compound	space group	case	measured	method	remark	result
PbHfSr2O6	I4/m	-	-	SevenNet-l3i5 (machine-learned potential)	-	formation enthalpy -2.55 eV/atom
MgS	P63mc	-	MgS (rock salt, Fm-3m): static permittivity = 11	DFT-PBE	-	static k value 6.7
NbGaO4	C2/m	-	-	DFT-PBEsol	doubtful	harmonic mean of the directional hole effective masses 2.375 m0
AlGa2Sb3	Imm2	-	-	SevenNet-l3i5 (machine-learned potential)	-	arithmetic mean of the Voigt and Reuss shear moduli 17.17 GPa; polycrystalline Young's modulus (Hill) 43.71 GPa
InBi2SbTe6	-	isolated sheet	-	DFT (LDA)	doubtful	ionisation energy 5.49 eV
TaBiPb2O6	P4/mmm	-	-	DFT-PBEsol	-	mean atomic volume 15.0 Å3/atom
CrZrCN	R3m	external pressure of 5 GPa	-	CHGNet 0.3.0 (machine-learned potential)	-	mean atomic volume 10.2 Å3/atom
Be3HgS4	P3m1	-	-	DFT-PBE	-	mean atomic volume 17.0 Å3/atom